DFT results

We ran rev-vdW-DF2 on the reaction CH2NH* → CH2* + NH* on Ru(10-11) (remark: not checked against measurements) and found that its reaction energy with each species adsorbed separately is -0.74 eV.
We ran r²SCAN+rVV10//rev-vdW-DF2 on the reaction Mo((CH3)3CN)* → Mo(CH3C(CH2)(CH3)N)* + H* on Mo(321) (remark: this method puts whole depositions too far uphill) and found that its reaction energy with each species adsorbed separately is -0.53 eV.
When the reaction N-H* + Ru(chd)(CO)3 → N-Ru(CO)3(chd·H)* (Ru(chd)(CO)3 = tricarbonyl(1,3-cyclohexadiene)ruthenium) on a-Si3N4 surface bearing 4.3 NH2 groups and 4.3 NH groups per nm² (1.16 nm² cell) is calculated with r²SCAN+rVV10 (remark: not checked against measurements; its edge-sharing tetrahedra may be unusually reactive; one patch of a glass that a learned potential made; the slab has a lower form), the ΔE_rxn (separated reactants → adsorbed products) is 0.52 eV.
We ran r²SCAN+rVV10 on the reaction OMe* + BuSH → SBu* + MeOH (BuSH = butanethiol) on α-cristobalite SiO2(101) with 4.9 OCH3 per nm² (1.63 nm² cell) (remark: not checked against measurements) and found that its ΔE_rxn (separated reactants → adsorbed products) is -0.04 eV, its reaction energy between isolated reactants and isolated products is 0.39 eV and its energy required to desorb the gaseous product is 0.42 eV.
When the reaction NH2* + aniline → NHPh* + NH3 on (001)-oriented monoclinic HfO2 with an aminated surface of 3.8 NH2 bridges and 3.8 OH bridges per nm² (1.06 nm² cell) is calculated with r²SCAN+rVV10 (remark: not checked against measurements; the slab has a lower form), the ΔE_rxn (separated reactants → adsorbed products) is -0.23 eV, the reaction energy between isolated reactants and isolated products is 0.11 eV and the energy required to desorb the gaseous product is 0.34 eV.
We ran rev-vdW-DF2 on CF3C(O)CC(CF3)O(ads) → CF2C(O)CC(CF3)O(ads) + F(ads) on the Rh(211) surface (remark: not checked against measurements) and found that its reaction energy with each species adsorbed separately is -0.87 eV.
We ran optB88-vdW//rev-vdW-DF2 on the splitting of adsorbed CH2CCH into adsorbed CHCCH and one hydrogen adatom on the silicon-terminated (10-11) plane of hexagonal MoSi2 (remark: not checked against measurements) and found that its reaction energy with each species adsorbed separately is 0.01 eV.
When the reaction Hf(MeCp)2Me(OMe) → Hf(MeCp)2(OMe)* + Me* (Hf(MeCp)2Me(OMe) = methoxo(methyl)bis(methylcyclopentadienyl)hafnium) at a full inhibitor layer of acetylacetone (enol) (bound by Hacac → C5H7O2* + ½ H2; 2.7 per nm²) on bare tungsten(110) (1.48 nm² cell) is calculated with optB88-vdW//r²SCAN+rVV10 (remark: not checked against measurements; the inhibitors move aside, over an unknown barrier), the ΔE_rxn (separated reactants → adsorbed products) is 0.76 eV.